{"compound": "adsorbed Al monomer on compressively strained Ir(111) (1.5%, biaxial)", "method": "r2SCAN+rVV10", "remark": "this method missed its lab check on metal adatoms", "Eb of the adatom relative to the free atom (negative = bound) [eV]": -4.625}
{"compound": "transition state of the gas-phase ligand exchange B(CH3)3 + SiH3N(CH3)2 → B(CH3)2(N(CH3)2) + SiH3CH3", "system": "singlet path", "method": "ωB97X-D3(BJ)", "B-C distance (breaking bond) [Å]": 1.92, "Mayer bond order for the B-C bond being cleaved": 0.64, "Si-N distance (breaking bond) [Å]": 1.96, "Mayer bond order for the Si-N bond being cleaved": 0.58, "r_B–N (forming bond) [Å]": 1.57, "MBO of the forming B–N bond": 0.79}
{"compound": "MoSSe homobilayer with atomic sequence Se-Mo-S-S-Mo-Se from the bottom, on the sliding pathway from AbA BcB to AbA CaC", "system": "under a vertical pressure of 1 GPa, sites lettered from the bottom, anions in capitals", "method": "DFT (LDA)", "remark": "the same calculation in r2SCAN+rVV10 missed its lab check", "width of a shear domain wall in the Frenkel–Kontorova model [nm]": 2.92}
{"compound": "anatase (O2Ti)", "system": "Co-for-Ti substitution (CoTi), charge +2, spin 3/2, about C1 symmetry, nucleus: Co with 6 O at 1.76 to 1.93 Å, part of the defect and with the most spin", "method": "hybrid DFT (HSE06)", "remark": "transition-metal guests' couplings missed their lab check; a lower, rearranged state exists; the orbital term is left out, and may be large", "smallest-magnitude principal value of the ⁵⁹Co hyperfine tensor [MHz]": -3.83, "intermediate-magnitude principal value of the ⁵⁹Co hyperfine tensor [MHz]": -52.9, "⁵⁹Co principal hyperfine coupling constant of largest magnitude [MHz]": -168, "⁵⁹Co isotropic HFC constant (core-electron contribution) [MHz]": -80.8}
{"compound": "amorphous HfO2 between Ti3AlC(001) electrodes", "system": "Ti atom (bonded to 1 C at 2.15 Å, 2 O at 2.22 to 2.28 Å and 2 Al at 2.93 to 3.14 Å; bonded to the added O; in the electrode's outer plane) at interstitial O (1.2 Å outside the electrode's outer plane) in a stack", "method": "PBEsol ΔSCF on r2SCAN geometries", "remark": "atoms' shifts narrowly missed their lab check; one small model of the interface; includes a wider rearrangement of the stack; the stack's own moments are left out", "XPS binding-energy shift of Ti 2p from the same atom's defect-free value [eV]": 0.31, "Ti 2p binding-energy shift excluding final-state screening, vs. the same atom with no defect [eV]": 0.35, "Ti 2p chemical shift due to final-state effects, relative to the same atom in the defect-free system [eV]": -0.04}
{"compound": "alpha-Al2O3", "space_group": "R-3c, No. 167", "system": "C–Ca defect pair (CAl–CaAl), charge +1, spin 1/2, about C1 symmetry, nucleus: O with 2 Al at 1.80 to 1.83 Å and 1 Ca at 2.08 Å, with the most spin", "method": "PBEsol on HSE06 geometries", "remark": "a lower, rearranged state exists", "isotropic ¹⁷O hyperfine constant A_iso [MHz]": -50.9, "anisotropic part b of the ¹⁷O hyperfine interaction (A∥ = a_iso + 2b) [MHz]": -82.5, "¹⁷O nuclear quadrupole coupling e²Qq/h [MHz]": -8.92, "Voronoi spin population of the atom [electrons]": 0.527}
{"compound": "Au at the Σ17 (410)[001] symmetric tilt grain boundary in fcc Cu", "system": "one solute atom per 0.79 nm²", "method": "DFT (r2SCAN)", "remark": "not checked against measurements", "free surface segregation energy E_seg (bulk Cu substitutional reference, most stable site on either fracture surface, exothermic negative) [eV]": -0.69}
{"compound": "a 6-atom In cluster on Si(111), with one CH3 on each top Si atom", "system": "lowest form found, unreacted with the surface", "method": "DFT (PBEsol)", "remark": "the same calculation in r2SCAN+rVV10 missed its lab check", "binding energy per atom relative to isolated adatoms (positive = bound) [eV]": 1.54, "binding energy of one atom to the rest of the adsorbed cluster, relative to an isolated adatom (positive if bound) [eV]": 2.44, "binding energy per atom relative to free atoms (positive = bound) [eV]": 1.76, "energy to split into supported clusters of 4 and 2 atoms [eV]": 3.03, "energy to split into supported clusters of 3 and 3 atoms [eV]": 3.50}
{"compound": "monoclinic Ga2O3", "system": "P-for-O substitution (PO), on the O site with 3 Ga neighbours at a mean 1.87 Å, net spin 1 μB at charge +2 and 0 μB at charge +1, in a metastable form at charge +2", "method": "HSE06 + one-dimensional multiphonon theory", "remark": "one charge is never the lowest (negative U); the host also self-traps holes; from an extrapolated curve; the repulsion is overstated; such values missed their lab check badly, and real capture can be far faster", "direct nonradiative multiphonon hole capture cross section at T = 300 K, initial charge state +1 [cm²]": 1.8e-20, "direct nonradiative multiphonon hole capture cross section at T = 150 K, initial charge state +1 [cm²]": 6.6e-22, "direct nonradiative multiphonon hole capture cross section at T = 450 K, initial charge state +1 [cm²]": 7.9e-20, "nonradiative hole capture coefficient at 300 K, direct multiphonon emission, for a centre initially in charge state +1 [cm³/s]": 1.1e-13, "thermal activation energy of σp near 300 K, hole capture by the defect in charge state +1 [eV]": 0.10}
{"compound": "substitutional In on an Si site near the amorphous SiO2/amorphous InGaZnO4 interface", "system": "5.5 Å into the amorphous SiO2 from interface 1, at a site bonded to 4 O", "method": "TASK", "remark": "one site in one model; involves a charge at which the stack's own anions bond to each other; the same calculation in HSE06 missed its lab check", "effective correlation energy U (negative for negative-U behavior), charge state 0 [eV]": 0.51}
{"compound": "aqueous Si–N bond cleavage in Si(NHSiH3)(NH2)2-NHSiH3 (Si3N4 cluster model) by H2O with the assistance of NH3", "system": "3 further explicit waters, etchant at 1 mol/L, associative path", "method": "r2SCAN-D4/SMD//B3LYP-D4", "remark": "this method missed its lab check", "ΔGRC relative to isolated reactants (T = 25 °C) [kJ/mol]": 17.7, "G_rel of the Si–O bond-forming, H-transfer transition state TS1 (25 °C, zero at separated reactants) [kJ/mol]": 54.7, "relative Gibbs energy of intermediate 1 (adduct, 25 °C, separated reactants = 0) [kJ/mol]": 54.4, "Gibbs free energy change from the separated reactants to the second intermediate, an adduct, at 25 °C [kJ/mol]": -3.4, "ΔG(separated reactants → TS3) at 25 °C with 2 H transfers in TS3 [kJ/mol]": 37.4, "Gibbs free energy of the third intermediate (adduct) relative to the separated reactants at 25 °C [kJ/mol]": 25.1}
{"compound": "elementary reaction cyclo[C(CH3)(NCH3)N(CH3)SiH]_ads → cyclo[C(CH3)(NCH3)N(CH3)Si]_ads + H_ads over Ni/Si-terminated NiSi(010) (axis setting b < a < c)", "method": "harmonic transition-state theory on rev-vdW-DF2", "remark": "this method missed its lab check on barriers; only an estimate, as no saddle converged", "log10 kf(200 °C) in s⁻¹": 11.1, "log10 kf(300 °C) in s⁻¹": 11.3, "log10 kf(400 °C) in s⁻¹": 11.5}
{"compound": "MoN", "space_group": "Pnma, No. 62", "system": "magnesium impurity atoms dissolved, rich limits set by the pure elements or spontaneous vacancies, ignoring other compounds", "method": "optB86b-vdW on r2SCAN geometries", "remark": "not checked against measurements; the perfect host can distort, which makes this less sure; this route is in doubt", "equilibrium activation energy for diffusion by the interstitial mechanism, relative to its most stable site (Mo-rich limit) [eV]": 9.85, "equilibrium activation energy for diffusion by the interstitial mechanism, relative to its most stable site (N-rich limit) [eV]": 10.93}
{"compound": "4H-SiC", "space_group": "P63mc", "system": "interstitial Ni, 4H polytype, charge 0", "method": "DFT (r2SCAN)", "remark": "such values missed their lab check; the frozen core may make Si's shifts 10 to 20% too large", "Si 2p ΔBE (initial state, defective minus perfect crystal, 2-atom average at 2.2 Å from the defect center) [eV]": 0.17, "Si 2p ΔBE (initial state, defective minus perfect crystal, 4-atom average at 2.3 Å from the defect center) [eV]": 0.17}
{"compound": "*HCOOH → *HCOO + *H on CH3*-precovered Ru(0001), 5.9 CH3* nm⁻²", "system": "1.02 nm² cell", "method": "rev-vdW-DF2", "remark": "this method missed its lab check on clean surfaces' barriers", "transition-state energy relative to the adsorbed reactant [eV]": 0.14, "reverse barrier referenced to the products adsorbed separately [eV]": 1.45, "TS energy shift, covered minus clean surface, gas-referenced [eV]": -0.04}
{"compound": "hydroxylated hexagonal La2O3(0001) surface at a coverage of 10.0 OH nm⁻²", "system": "C atom (in C2H6AlO; bonded to 2 H, C and Al) of the adsorbed product of the step O-AlEt2* + H2O → O-AlEt(OH)* + C2H6 (earlier: AlEt3 monomer binds at O-H and loses Et as C2H6), coverage 0.83 per nm²", "method": "PBEsol ΔSCF on r2SCAN+rVV10 geometries", "remark": "its lab check passed, but had no case like this; one of several forms of this termination; the surface is metastable, as it has a lower form; the product may have lower forms; a little less sure, as it converged slowly", "C 1s core ionization energy (relative to the vacuum level of the surface with no adsorbate, calibrated using one experimental peak) [eV]": 287.94}